Relaxed structures from a DFT study of the aqueous oxidation of the Si-C bond of Si(OH)F2-CH2SiH3 (a cluster model of SiC or SiCO) by HO2⁻; 3 further explicit waters, multistep oxidation

They can include metastable forms and fragments. Learned potentials proposed many of the starting structures.

The reactants' complex (1 C, 2 F, 13 H, 6 O and 2 Si atoms, charge -1, singlet), relaxed in B3LYP-D4 in a continuum of water:
24
pbc="F F F"
O -0.079 -0.145 -0.763
Si 0.015 1.142 -1.666
F 1.418 1.169 -2.499
F -1.068 1.095 -2.884
C -0.151 2.773 -0.824
Si 0.97 3.064 0.653
O -0.704 -1.259 2.268
O -1.465 -0.331 1.464
O -0.633 -2.625 -1.482
O -1.363 -3.518 0.977
O 1.86 -0.93 0.983
H -0.951 -2.142 1.867
H -1.196 2.877 -0.478
H 0.024 3.576 -1.561
H 2.392 2.826 0.294
H 0.614 2.16 1.774
H 0.844 4.467 1.128
H -0.915 -0.234 0.622
H -0.394 -1.675 -1.264
H 0.188 -3.024 -1.805
H -1.07 -3.27 0.059
H -0.811 -4.274 1.226
H 1.187 -1.108 1.667
H 1.288 -0.615 0.242

The products' complex (1 C, 2 F, 13 H, 6 O and 2 Si atoms, charge -1, singlet), relaxed in B3LYP-D4 in a continuum of water:
24
pbc="F F F"
O -1.751 2.225 -0.023
Si -1.154 0.668 0.137
F -0.134 1.177 1.44
F -2.205 0.167 -1.113
C 0.333 -0.276 -2.043
Si 0.416 1.136 -3.299
O 0.227 0.21 -0.698
O -1.858 -0.44 1.199
O -0.523 -2.272 2.755
O 1.403 -0.302 3.185
O 2.529 -0.664 0.571
H -1.348 2.852 0.594
H -0.493 -0.962 -2.289
H 1.266 -0.861 -2.108
H -0.828 1.944 -3.286
H 0.614 0.573 -4.661
H 1.56 2.028 -2.975
H -2.581 -0.938 0.789
H -1.005 -1.635 2.171
H -0.196 -2.959 2.155
H 0.817 -1.093 3.157
H 0.884 0.352 2.676
H 2.311 -0.612 1.525
H 1.715 -0.318 0.14

An intermediate (1 C, 2 F, 13 H, 6 O and 2 Si atoms, charge -1, singlet), relaxed in B3LYP-D4 in a continuum of water:
24
pbc="F F F"
O -0.492 1.197 -1.261
Si 0.384 -0.119 -0.644
F 1.63 0.966 -0.205
F -1.041 -1.15 -0.96
C 1.463 -1.142 -1.78
Si 2.335 -2.555 -0.926
O -2.056 2.404 1.345
O -1.297 3.164 0.383
O -3.272 0.043 0.294
O 0.258 -0.549 0.992
O -0.104 1.385 2.848
H -1.328 0.936 -1.675
H 2.24 -0.503 -2.232
H 0.861 -1.572 -2.596
H 3.238 -2.065 0.151
H 1.365 -3.498 -0.309
H 3.168 -3.336 -1.881
H -0.97 2.46 -0.245
H -2.845 0.862 0.623
H -2.552 -0.445 -0.15
H -0.441 -1.197 1.166
H 0.673 1.963 2.888
H 0.132 0.673 2.198
H -1.347 2.077 1.974

An intermediate (1 C, 2 F, 13 H, 6 O and 2 Si atoms, charge -1, singlet), relaxed in B3LYP-D4 in a continuum of water:
24
pbc="F F F"
O 0.552 0.456 -2.06
Si 1.719 0.702 -0.891
F 2.493 2.167 -0.937
F 2.912 0.093 -1.975
C 2.132 -0.605 0.4
Si 1.284 -2.238 0.078
O 0.545 1.392 0.331
O -0.197 2.563 -0.105
O -0.962 0.275 2.236
O -2.093 1.013 -1.291
O -2.981 -0.632 0.667
H -0.378 0.627 -1.808
H 3.219 -0.793 0.391
H 1.856 -0.287 1.417
H 1.685 -2.814 -1.233
H 1.627 -3.241 1.125
H -0.195 -2.093 0.074
H -1.003 2.153 -0.507
H -0.358 0.661 1.543
H -0.439 -0.416 2.67
H -2.797 1.324 -1.88
H -2.518 0.408 -0.628
H -3.822 -0.363 1.067
H -2.282 -0.351 1.315
